1. Cu₃Pd₃NiH₃ (I4mm, #107): r2SCAN+rVV10 density 9.89 g/cm³, energy above competing phases 46 meV/atom, cohesive energy 3.81 eV/atom, states at Fermi level 0.27 per eV per atom
2. cadmium gallium oxide spinel: DFT-r2SCAN bulk modulus 182 GPa